Computed values

DFT-PBE run on hexagonal close-packed zirconium(0001) surface, 5.2 Å thick finished: nearest-neighbor distance averaged over all atoms = 2.956 Å, slab thickness between the outermost nuclei = 2.295 Å, smallest interatomic separation = 2.956 Å
DFT-PBE run on indium monobismuthide(100) surface in P4/nmm, no. 129, 5.0 Å thick finished: nearest-neighbor distance averaged over all atoms = 3.237 Å, slab thickness between the outermost nuclei = 2.831 Å, smallest interatomic separation = 3.226 Å
DFT-PBEsol run on Cu2GaBi(11-20) surface in P-6m2, no. 187, 6.1 Å thick finished: nearest-neighbor distance averaged over all atoms = 2.522 Å, slab thickness between the outermost nuclei = 4.567 Å, smallest interatomic separation = 2.431 Å
DFT-PBEsol run on PtPd3Ni2Si3 in Amm2, (010) surface, 21.1 Å film finished: nearest-neighbor distance averaged over all atoms = 2.344 Å, slab thickness between the outermost nuclei = 19.92 Å, smallest interatomic separation = 2.269 Å
DFT-PBEsol run on Mg2ZnO3(001) surface in Immm, no. 71, 4.5 Å thick finished: nearest-neighbor distance averaged over all atoms = 2.075 Å, slab thickness between the outermost nuclei = 2.984 Å, smallest interatomic separation = 2.036 Å
DFT (LDA) run on ordered Cd0.5Hg0.5S0.5Se0.5(11-20) surface in R3m, no. 160, 4.2 Å thick finished: nearest-neighbor distance averaged over all atoms = 2.465 Å, slab thickness between the outermost nuclei = 2.723 Å, smallest interatomic separation = 2.426 Å
PBE+D3(BJ) run on BiSbSeTe2 in C2/m, no. 12, atomically thin sheet, 2 layers thick finished: nearest-neighbor distance averaged over all atoms = 2.990 Å, geometric thickness (center to center of the outermost atoms) = 17.07 Å, average interlayer spacing = 9.908 Å
DFT-PBEsol run on ordered BaSi1.5Ge0.5(010) surface in Imm2, no. 44, 9.4 Å thick finished: nearest-neighbor distance averaged over all atoms = 2.661 Å, slab thickness between the outermost nuclei = 7.190 Å, smallest interatomic separation = 2.325 Å